According to one-shot HSE06 on r2SCAN+rVV10 orbitals and geometries, a free-standing (010) film of 6 cation layers cut from polar orthorhombic (Pca21) HfO2 (polar axis c, 2×1 cell, bare, doped with 2 La for Hf and 1 O vacancy per 53 Å² cell, dopants in the middle layers) (remark: not checked against measurements; includes the doped film's leaving its phase) has a solution energy (taking up hexagonal La2O3 and giving off monoclinic HfO2) of -0.419 eV per La.
According to LDA on r2SCAN+rVV10 geometries, an unsupported (0001) nanosheet of 7 cation layers taken from the wurtzite polymorph of AlN (P6_3mc) (2×2 cell, with 3 × (OH⁻ added on the positive face and H⁺ added on the negative face), doped with 1 La for Al per 33 Å² cell, dopants in the middle layers) (remark: not checked against measurements) has a solution energy (taking up rock-salt LaN and giving off wurtzite AlN) of 3.269 eV per La.